Calculated properties

La on Si's site near the interface of SiO2 on Si0.75Ge0.25(001) strained to Si, 1.7 Å deep in the a-SiO2 layer measured from interface 1, bonded to 4 O by HSE (remark: one site in one model; shallow levels aren't counted) → sole stable charge state within the Si0.75Ge0.25 band gap -1 e
near-interface O vacancy in HfO2/SiO2/strained Si0.75Ge0.25(001) (in-plane lattice constant of Si), d = 1.3 Å from interface 1 (upper Si0.75Ge0.25(001)/a-SiO2 interface) into amorphous SiO2, coordinated by 2 Si by HISS (remark: one site in one model; shallow levels aren't counted) → sole stable charge state within the Si0.75Ge0.25 band gap 0.00 e
B on Si's site near the interface of pseudomorphic Si0.75Ge0.25 on Si(001), 2.1 Å from interface 1 on the Si0.75Ge0.25 side, site with 4 Si neighbors by HISS (remark: one site in one model; shallow levels aren't counted) → sole stable charge state within the Si0.75Ge0.25 band gap -1 e